First-principles data

Task: estimate the HSE06 result for Sn_S in 2H-molybdenum disulfide (P6_3/mmc, No. 194).
Answer: maximum stable charge state, q_max 0.00 e and q_min (lowest stable charge state) -2 e

Task: estimate the HSE06 on r2SCAN+rVV10 geometries result for a freestanding rutile-type SnO2 (P42/mnm) nanosheet with (001) faces and a thickness of 3 cation layers (bare) (remark: not checked against measurements; the k-mesh can miss a band edge).
Answer: bulk-referenced electron affinity (average of the two surfaces) 4.82 eV

Q: What does r2SCAN+rVV10 give for the reaction O-SiH3* + H2O → O-SiH2(OH)* + H2 (co-reactant's ligand exchange; following O-H* + SiH3(NiPr2) → O-SiH3* + HNiPr2; the grafted Si is bonded to one O of the surface) on alpha-cristobalite SiO2 (101) surface, single silanol coverage 4.9 /nm² (1.63 nm² cell)?
A: The d(Si-O) of the new bond, product is 1.64 Å and the d(H-O) of the new bond, product is 0.98 Å.

Task: estimate the scalar-relativistic Hartree-Fock result for an isolated pair of neutral Na and Mo atoms (lowest electronic state found, relative to the separate atoms) (remark: not checked against measurements).
Answer: interaction potential at an internuclear distance of 0.5 Å 940.2 eV, interaction potential at an internuclear distance of 0.6 Å 517.7 eV, interaction potential at an internuclear distance of 0.7 Å 302.7 eV, interaction potential at an internuclear distance of 0.8 Å 190.8 eV, interaction potential at an internuclear distance of 0.9 Å 128.3 eV and interaction potential at an internuclear distance of 1 Å 88.96 eV

Task: estimate the B2GP-PLYP-D3(BJ)//ωB97X-D3(BJ) result for the gas-phase dissociation PMe2(OSiMe3) → PMe2 + OSiMe3 (remark: not checked against measurements).
Answer: BDE at 0 K 4.32 eV

Task: estimate the r2SCAN result for Hf0.5Zr0.5O2 + 6.25 at.% Si (cation basis), orthorhombic Pbca, antipolar (clamped to the polar phase's (001) plane at 0% biaxial strain, in its own lowest orientation, one quasi-random Hf15Zr15Si2O64 cell) (remark: not checked against measurements).
Answer: pseudocubic lattice parameter, shortest axis 5.034 Å, intermediate pseudocubic lattice constant 5.058 Å and longest pseudocubic lattice constant 5.320 Å

Task: estimate the r2SCAN+rVV10 result for pseudomorphic Ru on Ag(110) (3 monolayers) (remark: two layers have merged into one denser, buckled layer).
Answer: work function Φ 4.79 eV, shortest adlayer–Ag(substrate) interatomic distance, first adlayer 2.79 Å, Bader charge q per atom, first atomic layer 0.05 e, magnitude of the Hirshfeld spin population N↑ − N↓ per atom in the top layer 0.24 μ_B and d-band center (εd) of the topmost layer relative to EF -1.50 eV

Task: estimate the r2SCAN result for an O atom (bonded to 2 In and 1 Zn at 1.94 to 2.07 Å) in amorphous InGaZnO4 (cooled at 270 K/ps) (defect-free, quenched sample 5) (remark: such values missed their lab check; a learned potential made the glass).
Answer: NQCC C_Q for ¹⁷O 3.74 MHz and EFG asymmetry parameter η 0.53

Task: estimate the ωB97M-V//ωB97X-D3(BJ) result for O-atom loss on electron ionization of gaseous SeOF3 (products: SeF3⁺ + O + 2 e⁻) (remark: not checked against measurements).
Answer: thermochemical threshold Eth(0 K) 11.36 eV

Task: estimate the LAK on r2SCAN geometries result for an O atom (bonded to 3 Ga; 2.56 Å from the defect) at an O vacancy (charge 0; the missing O was bonded to 1 In and 2 Ga; nearest metals Ga at 1.5 Å, Ga at 1.6 Å, In at 2.3 Å, Zn at 3.1 Å and Ga at 3.4 Å) in amorphous multicomponent oxide with In, Ga and Zn cations in a mole ratio of 1:1:2 (remark: such values missed their lab check; a learned potential made the glass).
Answer: NQCC C_Q for ¹⁷O 5.69 MHz

Q: What does optB86b-vdW give for a MoS2 monolayer on a polar CuInP2S6 monolayer (2×2 on 1×1 cells, the polar layer strained to fit, the polar layer's dipole away from MoS2, which lies on its side without the Cu) (remark: not checked against measurements)?
A: The Ev vs. top-surface vacuum level is -6.119 eV and the conduction-band minimum (CBM) measured from the upper-surface vacuum level is -5.243 eV.

Task: estimate the LAK + Boltzmann transport with a constant mean free path result for TaNiTe2 (Pmna) (r2SCAN structure, axes c < b < a) (remark: not checked against measurements; without dispersion, so weakly bound layers or chains may lie too far apart).
Answer: Δρ⊥/ρ0 (orbital, averaged over three axes, Bλ = 100 T·nm) 2.8 %, Δρ⊥/ρ0 (orbital, averaged over three axes, Bλ = 1000 T·nm) 64 %, longitudinal orbital magnetoresistance Δρ/ρ at Bℓ = 100 T nm, averaged over three axes 0.68 % and longitudinal orbital magnetoresistance Δρ/ρ at Bℓ = 1000 T nm, averaged over three axes 11 %

Task: estimate the r2SCAN+rVV10 result for Hf0.5Zr0.5O2 in the tetragonal P42/nmc structure with Y replacing 6.25% of the cations, charge-balanced by vacancies on 1.56% of the O sites (clamped to the polar phase's (111) plane at -1% biaxial strain, in its own lowest orientation, one quasi-random Hf15Zr15Y2O63 cell) (remark: the tetragonal cell is distorted, and is tetragonal only on average).
Answer: crystallographic density 8.122 g/cc and effective polar optical phonon frequency 246 1/cm

Task: estimate the r2SCAN on r2SCAN+rVV10 geometries result for a Si atom (in C7H20NSi, which has no bond to the surface; bonded to 3 C and N) of reacted SiMe3(NEt2) (turned into C7H20NSi (with H from the slab, with no bond to the surface)) on Ru(0001) fully covered with fcc-site H (coverage 0.99 per nm²) (remark: other products may be lower; the hole is probably overscreened in this small cell; a charge-transfer final state, so the main line may lie higher).
Answer: net Bader charge of the core-ionized silicon atom, core-hole charge included 1.88 e and Bader electrons gained by the adsorbate upon core-hole creation (overestimates the charge transfer) 0.57

Q: What does HSE06 + transition-state theory with a kT/h prefactor give for near-interface N vacancy in Al2SiO5/GaN(0001) (1.5 Å into the GaN from interface 1, the Ga face, (0001), of GaN against Al2SiO5, total charge +1, reaction: the N vacancy + H2 → 2 H on its cations) (remark: one path at one site in one model; not checked against measurements)?
A: The order of magnitude, log10(k/s⁻¹), of the forward rate with zero-point vibrational energy correction at 125 °C is 9.8, the order of magnitude, log10(k/s⁻¹), of the forward rate with zero-point vibrational energy correction at 400 °C is 11.3, the log10 of the backward rate constant in s⁻¹, including ZPE correction, at 125 °C is -7.6 and the log10 of the backward rate constant in s⁻¹, including ZPE correction, at 400 °C is 1.0.

Task: estimate the r2SCAN-D4//ωB97X-D3(BJ) result for the gas-phase dissociative ionization e⁻ + SiMe2(NHtBu) → SiMe(NHtBu) + CH3⁺ + 2 e⁻ (remark: not checked against measurements).
Answer: thermochemical threshold Eth(0 K) 12.24 eV

Task: estimate the HSE06 result for a Si atom (bonded to 1 H at 1.67 Å and 3 Si at 2.32 to 2.35 Å; bonded to the added H; 3.8 Å into the Si from the interface) at interstitial H (charge +1; 2.5 Å into the Si from the interface) in a stack of SiO2/Si(001) stack (structure 2) (remark: one small model of the interface).
Answer: IAO-derived net atomic charge q(Si) in the ground state 0.10 e

Task: estimate the transition-state theory on ωB97M-V//r2SCAN+rVV10 result for pentakis(dimethylamido)tantalum adsorbed on amorphous Si3N4 surface with 4.3 NH2 nm⁻² and 4.3 NH nm⁻² (1.16 nm² cell, gas at 10 Pa) (remark: not checked against measurements; one patch of a glass that a learned potential made; the slab has a lower form).
Answer: log10(θ) at adsorption-desorption equilibrium for the intact molecule, 250 °C, reactions ignored -4.4

Task: estimate the HSE06 result for Ce_Ti in anatase (titanium dioxide) (remark: not checked against measurements).
Answer: q_min (lowest stable charge state) 0.00 e

Task: estimate the r2SCAN result for Zn_Hf in zircon-type hafnium silicate (remark: this charge state isn't settled).
Answer: distance between Zn and its nearest neighbor O in the +1 charge state 1.87 Å and magnitude of the Zn displacement from its lattice site for defect charge +1 0.39 Å

Q: What does rev-vdW-DF2 give for atomic chlorine on the bare TiC(100) surface (coverage 0.82 per nm²)?
A: The shortest bond from adsorbate Cl to surface Ti is 2.33 Å.

Q: What does ωB97M-V/SMD//B3LYP-D4 give for Si(CH3)2(OH)-OSiH3 in water (before any attack on the bond shown by the dash)?
A: The WBI of the Si–O bond to the leaving group is 0.71, the IAO atomic charge at the Si centre is 1.73 e, the partial charge on the leaving oxygen from intrinsic atomic orbital analysis is -1.01 e, the highest occupied MO energy is -10.404 eV and the E(LUMO) (may correspond to a diffuse state) is 0.868 eV.

Q: What does ωB97M(2)//PBE0-D3(BJ) give for the gas-phase reaction NbEt5 + NH3 → NbEt4(NH2) + C2H6 (remark: not checked against measurements)?
A: The ΔrH(298 K) is -102.1 kJ mol⁻¹.

Task: estimate the optB88-vdW//rev-vdW-DF2 result for cleavage of bromine from surface-bound SiBr3, with SiBr2 and Br both staying adsorbed, on tetragonal WSi2(112) terminated by silicon (remark: the same calculation in rev-vdW-DF2 missed its lab check; the saddle has no imaginary mode on a rigid slab; the saddle is mainly another motion than the bond's breaking).
Answer: activation energy (Ea) relative to the adsorbed reactant state 0.23 eV

Q: What does r2SCAN + a Boltzmann size-effect model give for hexagonal Au5Sr (P6/mmm, No. 191) ((10-10) top surface, current in that plane and perpendicular to [0001], single crystal with fully diffuse surfaces) (remark: not checked against measurements; its bulk resistivity comes from a calculation that missed its lab check)?
A: The electrical resistivity at T = 295 K for a square cross-section interconnect line with 5 nm width is 54.1 micro-ohm cm, the electrical resistivity at T = 295 K for a square cross-section interconnect line with 10 nm width is 38.8 micro-ohm cm and the electrical resistivity at T = 295 K for a square cross-section interconnect line with 20 nm width is 30.7 micro-ohm cm.

Task: estimate the HSE06 result for As_i in gamma-indium monoselenide (R3m, No. 160) (with the pure elements as reservoirs) (remark: a lower state may be missing; not checked against measurements).
Answer: defect formation enthalpy with the Fermi energy at midgap 2.14 eV, equilibrium charge state for a mid-gap Fermi level 0.00 e, formation energy E_f of the defect with charge +1 for a Fermi level at the top of the valence band 1.69 eV, formation energy E_f of the defect with charge 0 for a Fermi level at the top of the valence band 2.14 eV and formation energy E_f of the defect with charge -1 for a Fermi level at the top of the valence band 2.98 eV

Task: estimate the r2SCAN+rVV10 result for the reaction Cl* + H* → HCl(g) (recombinative desorption) at an atom of a step's edge and the lower terrace's nearest (C-Cl and Si-H) on otherwise H-covered 4H-SiC(0001) with bilayer steps (2.62 nm² cell) (remark: this method missed its lab check on barriers).
Answer: activation energy barrier (Ea) 2.39 eV, reverse activation energy from an intermediate 0.27 eV and energetic span δE, max(Ej − Ei) with state j after state i, desorption included 2.45 eV

Q: What does r2SCAN+rVV10 give for an α-In2Se3-type Ga2S3 monolayer (at +1% biaxial strain, relaxed from a polar start, fourfold metal below and sixfold above) (remark: not checked against measurements)?
A: The VBM vs. upper vacuum level (at 0.32 of Γ→M) is -7.220 eV and the EC(Γ) − E_vac,top is -5.048 eV.

Q: What does r2SCAN on r2SCAN+rVV10 geometries give for a C atom (in C6H18N3Si; bonded to 3 H and N; C-N 1.48 Å; one of 5 alike) of reacted SiH(NMe2)3 (split into C6H18N3Si (on Ir) and H (on Ir)) on bare Ir(111) (coverage 0.98 per nm²) (remark: other products may be lower)?
A: The ground-state Bader charge of C is 0.30 e, the net Bader charge of the core-ionized carbon atom, core-hole charge included is -0.81 e, the Bader electrons gained by the adsorbate upon core-hole creation (overestimates the charge transfer) is 0.57 and the spread of the C 1s initial-state shifts across like atoms (highest minus lowest) is 0.09 eV.

Task: estimate the HSE06 result for monoclinic Hf0.5Zr0.5O2 (P21/c) alloyed with La and P at 6.25% and 6.25% of the metal sites, respectively (stress-free, one quasi-random Hf14Zr14La2P2O64 cell).
Answer: mean static k value at fixed strain 18.7, lowest principal clamped static permittivity ε^S 16.3, median principal value of the static relative permittivity tensor, constant strain 18.6 and largest principal static dielectric constant at fixed strain 21.2

Q: What does rev-vdW-DF2 give for the reaction cyclo[C(CHC)CHCHCHCH]* → CHCHCHCHCCHC* on Ni(111)?
A: The carbon–carbon distance in the transition structure (bond being broken) is 2.02 Å, the magnitude of the imaginary vibrational wavenumber at the saddle point, slab kept rigid is 371 1/cm, the transition-state net Bader charge of the adsorbate is -0.97 e and the change in forward activation energy on including zero-point energy is -0.08 eV.

Task: estimate the r2SCAN result for an O atom (bonded to 2 In, 1 Ga and 1 Zn at 1.97 to 2.28 Å) in amorphous multicomponent oxide with In, Ga and Zn cations in a mole ratio of 2:1:3 (defect-free, quenched sample 1) (remark: such values missed their lab check; a learned potential made the glass).
Answer: NQCC C_Q for ¹⁷O -2.70 MHz and EFG asymmetry parameter η 0.76